First-principles data

Calculations on rhombohedral CaScSe2(11-20) surface in R-3m (5.9-Å-thick slab) with HSE yield a density of electronic states g(E) within roughly 0.2 eV on either side of the Fermi level of 0.274 states/eV per atom.
With r2SCAN+rVV10, we obtain for orthorhombic BeGeN2 in Pna2_1 a V/N of 9.1 A^3/atom.
Calculations on rhombohedral Al7P4As3 in R3 with HLE16 yield a calculated largest energy gap near the Fermi level of 2.733 eV and a calculated highest occupied to lowest unoccupied eigenvalue gap of 2.733 eV.
Calculations on the (10-10) surface of CaLa2Ag6 in P6/mmm (21.4 Å film) with mBEEF (remark: doubtful: it includes the strain energy of another functional's geometry) yield a surface formation energy of 0.83 J/m2.
With DFT-LDA, we obtain for Zn substituting for Ga (site 4 of 4) in HgGa4Sb4Se in R3m (1 in 16) (remark: doubtful: it includes the strain energy of another functional's geometry) a ΔE_sub of 0.41 eV.
Calculations on hexagonal Pd6Cu2Ge(10-10) surface in P-62m (6.3-Å-thick slab) with r²SCAN yield a surface formation energy of 1.55 J/m2.
With r2SCAN+D3(BJ), we obtain for Ti3Pd5 in P4/mmm a V/N of 15.1 A^3/atom.
With HSE, we obtain for Ir incorporated on the In sublattice (IrIn) in chalcopyrite copper indium sulfide (1/10 substitution) (remark: doubtful: the run may have ended in a false, metastable or unconverged electronic or spin state) a calculated largest energy gap near the Fermi level of 0.499 eV and a calculated highest occupied to lowest unoccupied eigenvalue gap of 0.499 eV. Experiment gives undoped CuInS2 (chalcopyrite, I-42d) a band gap of 1.5 eV (298 K).
Calculations on YNi2Zn4 in P42/mnm with r²SCAN yield a formation energy from the elements of -0.35 eV/atom.
With HSE, we obtain for monoclinic YHOS(010) surface in P2_1/m (9.7-Å-thick slab) an EA of 1.64 eV.
Calculations on monoclinic Rb2CaZn2Se2S2 in Cm with PBEsol+D3(BJ) (remark: doubtful) yield a m_h* (harmonic average over directions) of 0.839 mₑ.
Calculations on TaIr in Pmma with GGA-PBEsol yield a density of electronic states g(E) within roughly 0.4 eV on either side of the Fermi level of 0.766 states/eV per atom.